First-principles data

## F5 K2 Ti1 (100) (space group Immm), 4.0 Å film
HSE06 results
surface formation energy: 0.38 J/m^2